DFT results

Calculations on PtZn3 (I4/mmm) with r²SCAN+SOC yield a D(E) averaged from about 0.2 eV below to about 0.2 eV above EF of 0.215 states/eV per atom and an average Fermi velocity of 9.820 10⁵ m/s.

Calculations on a neutral vacant P site in Ba5SbP2 (No. 69) (supercell of 32 atoms) with PBEsol yield a D(E) averaged from about 0.4 eV below to about 0.4 eV above EF of 0.756 states/eV per atom.

With MACE-MPA-0 (machine-learned potential), we obtain for a neutral Hf interstitial in Hf4AlC3 (P63/mmc) (48-atom cell, from the pure elements) a formation energy E_f of 1.3 eV.

With r²SCAN+SOC, we obtain for the (010) surface of HfTi7N4 (Imm2) (6.9 Å film) a D(E) averaged from about 0.2 eV below to about 0.2 eV above EF of 0.739 states/eV per atom.

Calculations on a free-standing 2D crystal of ZnSnTe2 (No. 186) (1L) with rVV10 (remark: doubtful) yield an ionization energy of 5.7 eV.

With rVV10, we obtain for Ni3Rh (No. 221) a volume per atom of 12 Å^3/atom.

With WC, we obtain for Au replacing Co in CsCl-type CoSi (1 in every 16 substituted) a D(E) averaged from about 0.4 eV below to about 0.4 eV above EF of 0.706 states/eV per atom, a spin polarisation of the electronic states near the Fermi level of -29.94 %, a net spin magnetisation per cell of 6.197 μB and a highest spin moment of any atom of 0.480 μB.

Calculations on a neutral Cd vacancy (site 2 of 2) in MgCd3Te4 (I-42m) (32-atom cell) with r²SCAN yield a mean outward relaxation of the nearest neighbours around the defect of -0.162 Å and a max. displacement of host atoms of 0.164 Å.

With PBEsol+DMFT, we obtain for the (001) surface plane of TaTiB3 (No. 63) (7.7-Å-thick slab) a largest persistent d-electron local moment in the paramagnet of 0.087 μB, a maximum equal-time d-shell moment of 1.550 μB and a quasiparticle mass enhancement 1/Z of 1.041.

With r²SCAN, we obtain for Zr3NbBi (C2/m) a smallest interatomic separation of 2.839 Å.

Calculations on the (10-10) surface plane of GaAu2Y3Mg3 (No. 189) (6.6-Å-thick slab) with r²SCAN yield a work function of 3.2 eV.

Calculations on the (110) surface plane of ZnCdS2 (No. 33) (10.3-Å-thick slab) with HSE06 yield a ⟨dNN⟩ of 2.344 Å, a geometric slab thickness excluding atomic radii of 10.54 Å and a smallest interatomic separation of 2.245 Å.

Calculations on Ca2Ir2InSn3 (Cm) with optPBE-vdW yield a D(E) averaged from about 0.4 eV below to about 0.4 eV above EF of 0.416 states/eV per atom.

Calculations on vanadium replacing Ge in α-GeTe (1 in every 16 substituted) with PBEsol (remark: doubtful) yield a substitution energy of 0.6 eV.

With PBEsol, we obtain for 4H-SiC a calculated widest band gap in the vicinity of the Fermi level of 2.110 eV and a calculated electronic gap between occupied and empty levels of 2.110 eV. When it is measured, the band gap is 3.28 eV (4H).

Calculations on ZnSrSi (No. 187) with r²SCAN yield a D(E) averaged from about 0.4 eV below to about 0.4 eV above EF of 0.308 states/eV per atom, a modulus of rigidity (Hill average) of 40.92 GPa, a VRH-averaged elastic modulus E of 98.33 GPa, an elastic stiffness constant C11 of 132.0 GPa, an elastic stiffness constant C12 of 33.99 GPa and an elastic stiffness constant C13 of 18.56 GPa.

With r²SCAN, we obtain for the (100) surface plane of NiCoMn2 (No. 119) (7.0-Å-thick slab) a D(E) averaged from about 0.2 eV below to about 0.2 eV above EF of 0.664 states/eV per atom, a spin polarisation of the electronic states near the Fermi level of -52.28 % and a highest spin moment of any atom of 4.097 μB.

With r²SCAN, we obtain for a free-standing 2D crystal of GeTiTe3 a unit cell dimension a of 6.961 Å and a thickness between the outermost atoms of 3.601 Å.

With r²SCAN, we obtain for the (11-20) surface plane of FeSrO6I (No. 149) (7.8-Å-thick slab) (remark: not the ground state; doubtful: two programs disagree under PBEsol) a γ_surf of 1.0 J/m².

With r²SCAN-L, we obtain for BiTi4N2S (No. 187) a D(E) averaged from about 0.4 eV below to about 0.4 eV above EF of 0.532 states/eV per atom.

Calculations on PtLiNa3O4 (No. 8) with PBEsol (remark: doubtful: a missing or small moment may come from starting with too little spin, or none) yield a D(E) averaged from about 0.4 eV below to about 0.4 eV above EF of 0.745 states/eV per atom.

Calculations on eulytite (Bi4Si3O12) with LDA (remark: doubtful: it includes the strain energy of another functional's geometry) yield a formation enthalpy of -2.4 eV atom⁻¹.

Calculations on the (010) surface plane of In2Rb2As2O (No. 12) (10.7-Å-thick slab) with PBEsol yield an ionization energy of 4.0 eV.

Calculations on the (101) surface plane of Sn4CuCo (No. 123) (14.4-Å-thick slab) with HSE12s (remark: doubtful: the cells may be in different spin or electronic states, so their differences needn't come from the stated change) yield a work function of 4.4 eV.